α-cristobalite SiO2(101) with 4.9 single silanols per nm², etch step (*CH2)SiF3 + HF(g) + H2O(g) → *CH3 + H2O(g) + SiF4(g) (HF breaking the last Si-C back bond, with H2O as the proton's relay), 1.63 nm² cell by RPBE//r2SCAN+rVV10 (remark: r2SCAN+rVV10 missed its lab check on barriers) → activation barrier (from the adsorbed state) 2.10 eV, transition-state energy (relative to the separated reactants) 1.20 eV, reverse barrier (from the adsorbed products) 2.43 eV